DFT results

orthorhombic Cu2ZnGeSe2S2 in Pmn21 by the study of doping limits (r2SCAN, against HSE06's band edges) => n-type Fermi-level limit below EC 0.734 eV, EF − EV at the p-type doping limit 0.13 eV
tetragonal MgAl2SiN4 in I-42m by the study of doping limits (r2SCAN, against HSE06's band edges) => n-type Fermi-level limit below EC 0.00 eV, EF − EV at the p-type doping limit 1.95 eV